DFT results

DFT (r2SCAN) gives an O atom (bonded to 2 In and 2 Zn; 3.14 Å from the defect) at an O vacancy holding one H (charge -1; as H on metal; the missing O was bonded to 3 In and 1 Ga; nearest metals Ga at 1.8 Å, In at 2.2 Å, In at 2.4 Å, In at 2.5 Å and Ga at 3.4 Å) in amorphous 2:1:2 indium-gallium-zinc oxide (remark: such values missed their lab check; a learned potential made the glass; it may ionize in a larger cell; metals trap two of the electrons, and in HSE06 such forms are almost never as stable as charge +1; the sign means little, as η is near 1) a ¹⁷O quadrupole coupling C_Q (eQV_zz/h) of -1.84 MHz and a ηQ of 1.